DFT results

Calculations on K2MgNpO6 in Fm-3m with DFT (r2SCAN) yield a plasma energy of 0.84 eV, a root-mean-square Fermi velocity of 0.55 ×10⁵ m/s, a ρλ of 41.5 ×10⁻¹⁶ Ω m² and a degree of spin polarization of the current of -100 %.
Calculations on Ag5F in No. 8 with DFT (r2SCAN) yield a plasma energy of 5.67 eV, a root-mean-square Fermi velocity of 9.27 ×10⁵ m/s, a ρλ of 15.1 ×10⁻¹⁶ Ω m², a ħω_p,min of 4.42 eV, an ωp,max of 7.21 eV and a product of bulk resistivity and mean free path (ρ0λ) along the optimal axis of 9.35 ×10⁻¹⁶ Ω m².
With DFT (r2SCAN), we obtain for AgGa4Y2Zn3 in No. 115 a plasma energy of 4.99 eV, a root-mean-square Fermi velocity of 7.52 ×10⁵ m/s, a ρλ of 15.7 ×10⁻¹⁶ Ω m², a ħω_p,min of 4.71 eV, an ωp,max of 5.12 eV and a product of bulk resistivity and mean free path (ρ0λ) along the optimal axis of 14.8 ×10⁻¹⁶ Ω m².
Calculations on BiP in No. 12 with r²SCAN+rVV10 yield a plasma energy of 5.73 eV, a root-mean-square Fermi velocity of 13.3 ×10⁵ m/s, a ρλ of 20.5 ×10⁻¹⁶ Ω m², a ħω_p,min of 1.28 eV, an ωp,max of 7.69 eV and a product of bulk resistivity and mean free path (ρ0λ) along the optimal axis of 11.6 ×10⁻¹⁶ Ω m².
Calculations on Ba2GaPt6Si in No. 166 with DFT (r2SCAN) yield a plasma energy of 3.31 eV, a root-mean-square Fermi velocity of 4.21 ×10⁵ m/s, a ρλ of 23.2 ×10⁻¹⁶ Ω m², a ħω_p,min of 1.72 eV, an ωp,max of 3.86 eV and a product of bulk resistivity and mean free path (ρ0λ) along the optimal axis of 17.7 ×10⁻¹⁶ Ω m².
With DFT (r2SCAN), we obtain for LaMg8Ni4 in No. 139 a plasma energy of 3.27 eV, a root-mean-square Fermi velocity of 3.42 ×10⁵ m/s, a ρλ of 17.2 ×10⁻¹⁶ Ω m², a ħω_p,min of 2.79 eV, an ωp,max of 3.49 eV and a product of bulk resistivity and mean free path (ρ0λ) along the optimal axis of 15.6 ×10⁻¹⁶ Ω m².
With DFT (r2SCAN), we obtain for ZrPdZn in Immm a plasma energy of 4.57 eV, a root-mean-square Fermi velocity of 4.86 ×10⁵ m/s, a ρλ of 12.1 ×10⁻¹⁶ Ω m², a ħω_p,min of 3.94 eV, an ωp,max of 5.23 eV and a product of bulk resistivity and mean free path (ρ0λ) along the optimal axis of 9.45 ×10⁻¹⁶ Ω m².
Calculations on AgAs3Pt4Sr2 in No. 115 with DFT (r2SCAN) yield a plasma energy of 4.24 eV, a root-mean-square Fermi velocity of 5.86 ×10⁵ m/s, a ρλ of 16.4 ×10⁻¹⁶ Ω m², a ħω_p,min of 3.64 eV, an ωp,max of 4.51 eV and a product of bulk resistivity and mean free path (ρ0λ) along the optimal axis of 14.2 ×10⁻¹⁶ Ω m².
With DFT (r2SCAN), we obtain for Al2IrRh in No. 225 a plasma energy of 4.81 eV, a root-mean-square Fermi velocity of 6.17 ×10⁵ m/s and a ρλ of 18.0 ×10⁻¹⁶ Ω m².
With DFT (r2SCAN), we obtain for FeRhTaZn in No. 216 a plasma energy of 2.11 eV, a root-mean-square Fermi velocity of 2.04 ×10⁵ m/s and a ρλ of 25.9 ×10⁻¹⁶ Ω m².
With DFT (r2SCAN), we obtain for LaFeSi in Pnma a plasma energy of 1.56 eV, a root-mean-square Fermi velocity of 1.86 ×10⁵ m/s, a ρλ of 40.8 ×10⁻¹⁶ Ω m², a ħω_p,min of 1.36 eV, an ωp,max of 1.82 eV and a product of bulk resistivity and mean free path (ρ0λ) along the optimal axis of 31.0 ×10⁻¹⁶ Ω m².
Calculations on Ag6Al6Y in No. 71 with DFT (r2SCAN) yield a plasma energy of 3.99 eV, a root-mean-square Fermi velocity of 6.38 ×10⁵ m/s, a ρλ of 21.4 ×10⁻¹⁶ Ω m², a ħω_p,min of 3.59 eV, an ωp,max of 4.39 eV and a product of bulk resistivity and mean free path (ρ0λ) along the optimal axis of 17.6 ×10⁻¹⁶ Ω m².
Calculations on CoPdPtV in No. 119 with DFT (r2SCAN) yield a plasma energy of 3.90 eV, a root-mean-square Fermi velocity of 3.99 ×10⁵ m/s, a ρλ of 14.6 ×10⁻¹⁶ Ω m², a ħω_p,min of 3.90 eV, an ωp,max of 3.91 eV and a product of bulk resistivity and mean free path (ρ0λ) along the optimal axis of 13.8 ×10⁻¹⁶ Ω m².
Calculations on RuSbU in No. 189 with DFT (r2SCAN) yield a plasma energy of 1.89 eV, a root-mean-square Fermi velocity of 2.13 ×10⁵ m/s, a ρλ of 38.4 ×10⁻¹⁶ Ω m², a ħω_p,min of 1.76 eV, an ωp,max of 2.14 eV and a product of bulk resistivity and mean free path (ρ0λ) along the optimal axis of 36.3 ×10⁻¹⁶ Ω m².
With DFT (r2SCAN), we obtain for GaPd4Sc2Sn in No. 166 a plasma energy of 4.50 eV, a root-mean-square Fermi velocity of 5.24 ×10⁵ m/s, a ρλ of 13.4 ×10⁻¹⁶ Ω m², a ħω_p,min of 4.31 eV, an ωp,max of 4.60 eV and a product of bulk resistivity and mean free path (ρ0λ) along the optimal axis of 13.0 ×10⁻¹⁶ Ω m².
Calculations on AgAu3Ge4La2 in No. 115 with DFT (r2SCAN) yield a plasma energy of 4.00 eV, a root-mean-square Fermi velocity of 6.70 ×10⁵ m/s, a ρλ of 22.1 ×10⁻¹⁶ Ω m², a ħω_p,min of 3.15 eV, an ωp,max of 4.37 eV and a product of bulk resistivity and mean free path (ρ0λ) along the optimal axis of 18.5 ×10⁻¹⁶ Ω m².
Calculations on CoSe4Ti in No. 10 with r²SCAN+rVV10 yield a plasma energy of 2.67 eV, a root-mean-square Fermi velocity of 3.50 ×10⁵ m/s, a ρλ of 26.2 ×10⁻¹⁶ Ω m², a ħω_p,min of 1.04 eV, an ωp,max of 3.78 eV and a product of bulk resistivity and mean free path (ρ0λ) along the optimal axis of 14.7 ×10⁻¹⁶ Ω m².
Calculations on PPdZr in No. 189 with DFT (r2SCAN) yield a plasma energy of 2.83 eV, a root-mean-square Fermi velocity of 2.68 ×10⁵ m/s, a ρλ of 18.4 ×10⁻¹⁶ Ω m², a ħω_p,min of 2.64 eV, an ωp,max of 3.18 eV and a product of bulk resistivity and mean free path (ρ0λ) along the optimal axis of 17.1 ×10⁻¹⁶ Ω m².
Calculations on Ag2AlLa4Zn in No. 166 with DFT (r2SCAN) yield a plasma energy of 3.15 eV, a root-mean-square Fermi velocity of 3.39 ×10⁵ m/s, a ρλ of 19.2 ×10⁻¹⁶ Ω m², a ħω_p,min of 3.13 eV, an ωp,max of 3.15 eV and a product of bulk resistivity and mean free path (ρ0λ) along the optimal axis of 19.0 ×10⁻¹⁶ Ω m².
Calculations on Ta2Nb5 in R-3m with DFT (r2SCAN) yield a plasma energy of 7.65 eV, a root-mean-square Fermi velocity of 5.52 ×10⁵ m/s, a ρλ of 5.02 ×10⁻¹⁶ Ω m², a ħω_p,min of 7.65 eV, an ωp,max of 7.66 eV and a product of bulk resistivity and mean free path (ρ0λ) along the optimal axis of 5.01 ×10⁻¹⁶ Ω m².
With DFT (r2SCAN), we obtain for Ca2MgSn8 in No. 123 a plasma energy of 5.84 eV, a root-mean-square Fermi velocity of 9.03 ×10⁵ m/s, a ρλ of 14.2 ×10⁻¹⁶ Ω m², a ħω_p,min of 5.37 eV, an ωp,max of 6.06 eV and a product of bulk resistivity and mean free path (ρ0λ) along the optimal axis of 13.7 ×10⁻¹⁶ Ω m².
Calculations on Ga4Ru3Sc in No. 51 with DFT (r2SCAN) yield a plasma energy of 4.05 eV, a root-mean-square Fermi velocity of 4.83 ×10⁵ m/s, a ρλ of 15.2 ×10⁻¹⁶ Ω m², a ħω_p,min of 3.39 eV, an ωp,max of 4.35 eV and a product of bulk resistivity and mean free path (ρ0λ) along the optimal axis of 13.3 ×10⁻¹⁶ Ω m².
Calculations on B2MgRu5Ta2 in No. 127 with DFT (r2SCAN) yield a plasma energy of 3.57 eV, a root-mean-square Fermi velocity of 3.52 ×10⁵ m/s, a ρλ of 15.3 ×10⁻¹⁶ Ω m², a ħω_p,min of 2.63 eV, an ωp,max of 4.95 eV and a product of bulk resistivity and mean free path (ρ0λ) along the optimal axis of 8.83 ×10⁻¹⁶ Ω m².
With DFT (r2SCAN), we obtain for BFe4Tm in No. 191 a plasma energy of 3.41 eV, a root-mean-square Fermi velocity of 3.97 ×10⁵ m/s, a ρλ of 19.1 ×10⁻¹⁶ Ω m², a ħω_p,min of 2.78 eV, an ωp,max of 4.42 eV and a product of bulk resistivity and mean free path (ρ0λ) along the optimal axis of 14.1 ×10⁻¹⁶ Ω m².